First-principles data

According to PBEsol, CrN (chromium nitride) in P-6m2, no. 187 (on the lattice of MoN) has a magnetization M of 0.13 Bohr magnetons per atom.
According to PBEsol, Mn3ZnC in Pm-3m, no. 221 (remark: doubtful: two programs disagree under PBEsol) has a magnetization M of 1.09 Bohr magnetons per atom. As measured, it has a saturation moment per atom of 0.948 μB (perovskite, printed per Mn atom).
At the PBEsol level, CrNi5 in P-62m, no. 189 shows a magnetization M of 0.13 Bohr magnetons per atom.
At the optB88-vdW level, Mn3Rh in Pm-3m, no. 221 (+2.25% biaxial strain in the (001) plane) shows a magnetization M of 0.33 Bohr magnetons per atom.